We ran r2SCAN+rVV10 on a neutral N atom on C's site in H-saturated 4H-SiC(0001) (0.98 nm² supercell) and found that its avg. N-host bond length (N in atomic layer 2) is 1.90 Å, its mean length of the N atom's bonds to the host (in the fourth atomic layer) is 1.91 Å and its mean bond length ⟨d(N–host)⟩ for N at a site in the 6th atomic layer is 1.92 Å.